Calculations on arsenic incorporated on the aluminum sublattice in wurtzite AlN (in the q = +2 charge state) with hybrid DFT (HSE06) yield a minimum principal value of the onsite force-constant tensor Φii of the arsenic atom of 35.5 eV/Å², an intermediate principal value of the onsite force-constant tensor Φii of the arsenic atom of 37.8 eV/Å² and a largest eigenvalue of the on-site force-constant matrix of As of 37.8 eV/Å².